Computed values

r²SCAN predicts that cubic chromium(III) nitride (remark: not the ground state) has a formation energy of -0.74 eV per atom. Measurements on it find a formation enthalpy of -118.1 kJ/mol (NaCl type).
LDA predicts that Zn2Ni6Ge in P-62m, hexagonal has a density of states within about 0.4 eV of the Fermi level of 0.908 states/eV per atom.
optPBE-vdW predicts that Mo on the Nb site (Mo_{Nb}) (site 2 of 2) in bismuth orthoniobate (BiNbO4) in P-1, triclinic (1/4 substitution) (remark: doubtful: it includes the strain energy of another functional's geometry) has a substitution energy of 3.22 eV.
MACE-MPA-0 (machine-learned potential) gives Ru4Mn2ScHf5 in I4/mmm, tetragonal a bulk modulus of 161 GPa.
MS1 predicts that Ta2Cr2MoFe in C2/m has a density of states within about 0.4 eV of the Fermi level of 0.854 states/eV per atom, a spin polarisation near the Fermi level of 16.41 % and a largest spin moment on one atom of 2.094 μB.
r²SCAN predicts that Zn substituting for Pd (next to 6 Ag, 2 In and 3 Ni) in PdNiAgIn2 in P3m1 (1 in 6) has a density of states within about 0.4 eV of the Fermi level of 0.456 states/eV per atom.
optB88-vdW predicts that In on the Sc site (In_{Sc}) in scandium monosulphide (ScS) in P63/mmc, hexagonal (1/16 substitution) (remark: doubtful: it includes the strain energy of another functional's geometry) has a substitution energy of 4.28 eV.
GGA-PBEsol predicts that a neutral Sc vacancy (6-fold site) in Sc3BC3 in P4/mmm (28-atom cell, from the pure elements) has a formation energy of 7.66 eV.
r²SCAN+D3(BJ) gives a neutral O vacancy (site 4 of 6) in Bi4V2O11 in P-1 (34-atom cell, from the pure elements) (remark: doubtful: it includes the strain energy of another functional's geometry) a formation energy of 5.55 eV.
r²SCAN+rVV10 predicts that Ni3Rh in Pm-3m, cubic (remark: doubtful) has an orbital moment of the most magnetic element of 0.059 μB.
SOGGA predicts that a (11-20)-oriented Co2RhMo surface in P3m1, trigonal (4.0 Å thick) has a density of states within about 0.2 eV of the Fermi level of 1.404 states/eV per atom, a spin polarisation near the Fermi level of -43.66 % and a largest spin moment on one atom of 1.975 μB.
r²SCAN gives Rh3YP in I4mm, tetragonal a density of states within about 0.2 eV of the Fermi level of 0.480 states/eV per atom.
HSE predicts that Nb on the Zr site (Nb_{Zr}) (8-fold site) in Zr5Si3N in P63/mcm, hexagonal (1/20 substitution) has a density of states within about 0.4 eV of the Fermi level of 0.295 states/eV per atom.
GGA-PBEsol gives the (110) surface of Sc5ZrIn4 in P4/mmm (9.3 Å film) a work function of 3.73 eV.
MACE-MPA-0 (machine-learned potential) gives a (001)-oriented Mo5V2 surface in C2/m, monoclinic (13.6 Å thick) a surface energy of 3.41 J/m².
TPSS predicts that YB4 in P4/mbm has a density of states within about 0.4 eV of the Fermi level of 0.112 states/eV per atom.